Task: estimate the r2SCAN+U result for triclinic TcFeO<sub>3</sub> [P-1].
Answer: density 6.16 g/cm³ and energy above competing phases 25 meV/atom

Q: What does r²SCAN give for orthorhombic Lu<sub>2</sub>TlF<sub>7</sub> [Cmmm]?
A: The density is 6.98 g/cm³, the energy above competing phases is 21 meV/atom and the cohesive energy is 5.59 eV/atom.

Task: estimate the GGA-PBE result for orthorhombic W<sub>2</sub>TaBP<sub>2</sub> [Amm2].
Answer: density 12.62 g/cm³, energy above competing phases 65 meV/atom, cohesive energy 6.87 eV/atom and states at Fermi level 0.44 per eV per atom

Q: What does r2SCAN+rVV10 give for monoclinic WZrI<sub>7</sub> [Cm]?
A: The density is 5.46 g/cm³, the energy above competing phases is 61 meV/atom and the cohesive energy is 3.33 eV/atom.

Q: What does r²SCAN give for tetragonal Al<sub>4</sub>IrEuSi<sub>2</sub> [P4/mmm]?
A: The density is 5.84 g/cm³, the energy above competing phases is -56 meV/atom, the cohesive energy is 4.79 eV/atom and the states at Fermi level is 0.28 per eV per atom.

Task: estimate the r2SCAN+rVV10 result for rhombohedral TiRb<sub>2</sub>Sb<sub>2</sub>S<sub>6</sub> [R-3].
Answer: density 3.61 g/cm³, energy above competing phases 21 meV/atom and cohesive energy 3.81 eV/atom

Task: estimate the r²SCAN result for trigonal ZnPtIr<sub>2</sub>Hf<sub>2</sub> [P-3m1].
Answer: density 16.77 g/cm³, energy above competing phases 85 meV/atom, cohesive energy 6.54 eV/atom and states at Fermi level 0.61 per eV per atom

Task: estimate the r2SCAN+rVV10 result for tetragonal Ac<sub>2</sub>O<sub>5</sub>NI [P4bm].
Answer: density 6.87 g/cm³, energy above competing phases 25 meV/atom and cohesive energy 5.42 eV/atom

Task: estimate the r²SCAN result for orthorhombic Pd<sub>2</sub>NaH<sub>5</sub> [Cmmm].
Answer: density 5.58 g/cm³, energy above competing phases 45 meV/atom, cohesive energy 2.78 eV/atom and states at Fermi level 0.14 per eV per atom

Task: estimate the r2SCAN+rVV10 result for tetragonal MnZn<sub>2</sub>MgTe<sub>4</sub> [I-42m].
Answer: density 4.95 g/cm³, energy above competing phases 23 meV/atom and cohesive energy 2.97 eV/atom

Q: What does GGA-PBE give for cubic Ni<sub>3</sub>MnN [Pm-3m]?
A: The density is 7.49 g/cm³, the energy above competing phases is 126 meV/atom, the cohesive energy is 4.68 eV/atom and the states at Fermi level is 0.84 per eV per atom.

Q: What does GGA-PBE give for trigonal MgNa<sub>5</sub>SiAs [P-3m1]?
A: The density is 2.05 g/cm³, the cohesive energy is 2.02 eV/atom and the states at Fermi level is 0.00 per eV per atom.

Q: What does r²SCAN give for Mn2As [P4/nmm]?
A: The density is 6.52 g/cm³, the energy above competing phases is -20 meV/atom, the cohesive energy is 3.47 eV/atom and the states at Fermi level is 0.42 per eV per atom.

Task: estimate the r2SCAN+D4 result for (C6H2O2Cl2)(Br2) [P-1].
Answer: density 2.33 g/cm³

Experimentally, GeP (tetragonal high-pressure phase (distorted NaCl), quenched, I4mm) has a density of 4.9 g/cm³ (X-ray density).
Task: estimate the r2SCAN+D4 result for monoclinic germanium phosphide.
Answer: density 3.99 g/cm³ and energy above competing phases -13 meV/atom

When MgTiO3 (R-3) is measured, the density is 3.85 g/cm³.
Task: estimate the r2SCAN+rVV10 result for geikielite (MgTiO3) [R-3].
Answer: density 3.93 g/cm³, energy above competing phases -29 meV/atom and cohesive energy 6.35 eV/atom

Measurements on V2Hf (Fd-3m) find a density of 9.3 g/cm³ (Laves C15).
Q: What does GGA-PBE give for C15 V<sub>2</sub>Hf [Fd-3m]?
A: The density is 9.50 g/cm³, the energy above competing phases is 37 meV/atom, the cohesive energy is 5.69 eV/atom and the states at Fermi level is 2.50 per eV per atom.

Task: estimate the GGA-PBE result for hexagonal Ni<sub>4</sub>MnLa [P6/mmm].
Answer: density 7.94 g/cm³, energy above competing phases 29 meV/atom, cohesive energy 4.76 eV/atom and states at Fermi level 0.80 per eV per atom

Q: What does GGA-PBE give for orthorhombic Pd<sub>3</sub>Ti<sub>2</sub> [Cmcm]?
A: The density is 8.76 g/cm³, the energy above competing phases is -2 meV/atom, the cohesive energy is 4.94 eV/atom and the states at Fermi level is 0.79 per eV per atom.

In the lab, CrN (B1, Fm-3m) shows a density of 6.1 g/cm³ (X-ray density). In the lab, CrN (NaCl type, Fm-3m) shows a cohesive energy of 5.14 eV per atom.
Task: estimate the GGA-PBE result for hexagonal CrN (chromium nitride) [P-6m2].
Answer: density 6.81 g/cm³, energy above competing phases 8 meV/atom, cohesive energy 5.21 eV/atom and states at Fermi level 0.74 per eV per atom

Task: estimate the r²SCAN result for ThIrI [P4/nmm].
Answer: density 9.97 g/cm³, energy above competing phases 72 meV/atom, cohesive energy 5.88 eV/atom and states at Fermi level 0.45 per eV per atom

Q: What does GGA-PBE give for orthorhombic Fe<sub>2</sub>CeB<sub>5</sub>C [Imm2]?
A: The density is 6.66 g/cm³, the energy above competing phases is 86 meV/atom, the cohesive energy is 6.34 eV/atom and the states at Fermi level is 0.52 per eV per atom.

Q: What does r²SCAN give for tetragonal AlBeIr<sub>2</sub> [P4/mmm]?
A: The density is 14.40 g/cm³, the energy above competing phases is -7 meV/atom, the cohesive energy is 6.26 eV/atom and the states at Fermi level is 0.20 per eV per atom.

When SnLa2O2S3 (orthorhombic) is measured, the density is 5.37 g/cm³ (single crystal, calculated from lattice parameters).
Q: What does r²SCAN give for orthorhombic SnLa<sub>2</sub>O<sub>2</sub>S<sub>3</sub> [Cmc2<sub>1</sub>]?
A: The density is 5.24 g/cm³, the energy above competing phases is -26 meV/atom and the cohesive energy is 5.58 eV/atom.